DFT results

We ran r²SCAN on Ca3La3Ge4 in Amm2 and found that its real dielectric function ε1(633 nm) is 8.2 and its absorptive part ε2 of the complex permittivity for 633 nm light is 18.
When Ba8IrPdPt2 in No. 65 is calculated with r²SCAN, the real dielectric function ε1(633 nm) is -2.8 and the absorptive part ε2 of the complex permittivity for 633 nm light is 8.8.